First-principles data

one Co adatom on Co(0001) with substitutional Zr at x = 0.25 in the first atomic layer was studied in RPBE (remark: the added element's arrangement is assumed), where its shortest interatomic distance to Co at the equilibrium adsorption site (lowest in energy) equals 2.29 Å, its adsorption height at the most stable site, measured from the clean surface's topmost atom equals 1.09 Å, its Bader charge at the preferred adsorption site equals -0.33 e and its absolute value of the Hirshfeld-projected spin moment on the adatom, most stable site equals 1.99 μB.